| crystal | symmetry | system | method | remark | result |
|---|---|---|---|---|---|
| Ti2Ni3Si4 | Cmce | (110) surface plane, 9.4 Å film | BEEF-vdW | doubtful: it includes the strain energy of another functional's geometry | surface energy 1.9 J m-2 |
| Pt7Ag5 | P2/m | - | GGA-PBEsol | - | volume per atom 16 Å^3/atom |
| Mn3FeAl4 | P4/mmm | Fe-site Ga (Ga_Fe), 1 in 4 | GGA-PBEsol | - | substitution energy 1.0 eV |
| Mg2Sn2PAs3 | C2 | Sn-site Bi (Bi_Sn), 1 in 8 | r²SCAN | - | unit-cell edge length a 13.33 angstrom; unit-cell parameter b 6.078 angstrom; lattice constant c 6.035 angstrom; average of the 4 shortest interatomic distances from the doping site 2.766 angstrom; change in average atomic volume 1.257 % |
| Sn3Pb | I-42d | - | MS2 | - | heat of formation 0.0 eV per atom |
| Hf2VS4Te2 | C2/m | sheet, 1 layer | BEEF-vdW | - | spin polarization around the Fermi energy 81.61 %; largest atomic spin magnetic moment 1.530 μB |
| BaTlSb | P63mc | (10-10) surface plane, 12.6 Å film | HISS | - | valence band maximum below the vacuum level 3.4 eV |
| Nb2Mn3Al | P63/mmc | (10-10) surface plane, 8.3 Å film | GGA-PBEsol | - | density of electronic states g(E) within roughly 0.2 eV on either side of the Fermi level 1.291 states/eV per atom; spin polarization around the Fermi energy 7.30 %; largest atomic spin magnetic moment 3.077 μB |
| NiCN2 | Cmcm | neutral Ni-site vacancy (V_Ni), 32-atom cell, from the pure elements | GGA-PBEsol | - | E_f 0.9 eV |
| Rb2SrSnTe4 | I-42m | (001) surface plane, 8.0 Å film | GGA-PBEsol | - | surface energy 0.4 J m-2 |
| Hf2Ti3N4 | P-3m1 | N-site O (O_N) (site 2 of 2), 1 in 16 | r²SCAN+D3(BJ) | - | density of electronic states g(E) within roughly 0.4 eV on either side of the Fermi level 0.412 states/eV per atom |
| LaCuS2 | P3m1 | (11-20) surface, 10.1 Å film | GGA-PBEsol | - | electron affinity (EA) 2.6 eV |
| RuRh2Pt | I-4m2 | (100) surface plane, 7.6 Å film | HSE | - | density of electronic states g(E) within roughly 0.2 eV on either side of the Fermi level 1.108 states/eV per atom |
| FeCo5Ni12 | Cmmm | (010) surface plane, 10.5 Å film | MEAM (force field) | - | surface energy 1.9 J m-2 |
| Ba2ZnSi2O7 | C2/c | O-site Cl (Cl_O) (site 4 of 4), 1 in 14 | SevenNet-l3i5 (machine-learned potential) | - | substitution energy 3.5 eV |
| NbGa | I41/amd | (110) surface plane, 7.7 Å film | r²SCAN+SOC | - | work function Φ 4.6 eV |
| K2PdS2 | Cmc21 | - | PET-MAD-S 1.6 (machine-learned potential) | - | lowest zone-centre optic mode frequency (negative when imaginary) 25.09 1/cm |
| Ca4PbTe5 | I4/mmm | (100) surface, 9.0 Å film | HSE | - | electron affinity (EA) 3.1 eV |
| InGa3P3Sb | Pmm2 | Sb-site As (As_Sb), 1 in 4 | LDA | doubtful: it includes the strain energy of another functional's geometry | substitution energy -0.6 eV |
| Mg3NiO4 | Cmmm | - | LDA | - | largest atomic spin magnetic moment 1.509 μB |
| SrIr2Si2 | I4/mmm | (100) surface, 16.4 Å film | r²SCAN | - | work function Φ 4.1 eV |
| Zn2AlNO2 | Cmc21 | (100) surface plane, 4.7 Å film | HSE | - | surface energy 0.9 J m-2 |
| PtNi2Al3 | P-3m1 | (10-10) surface plane, 3.6 Å film | TM | - | work function Φ 4.3 eV |
| Zr2CuZn6 | - | (0001) film, about 11 Å thick (on the ordered crystal's own axes), with Hg for the outermost Zn | GGA-PBEsol | - | theoretical VBM–CBM gap 0.0 eV |